DFT results

Compound	Symmetry	Theory	Modulus of elasticity in shear [GPa]	Modulus of elasticity in tension [GPa]
NaBaSbS3	P21/c, No. 14	DFT-r2SCAN	17	42